First-principles data

Nb2 O6 Sn1 [C2/c], Sn antisite on the Nb site (SnNb) by HSE06 (remark: further charges may be stable) => transition level above valence band (0/-1) 0.34 eV, transition level below conduction band (0/-1) 2.16 eV